First-principles data

Within r2SCAN meta-GGA, K2Ti4O9 in C2/m is found to have a density of 3.44 g/cm³, an energy above competing phases of 0 meV/atom and a cohesive energy of 6.18 eV/atom.
SrSiF6 in R-3m was studied in r2SCAN meta-GGA, where its volume equals 12 Å³ per atom.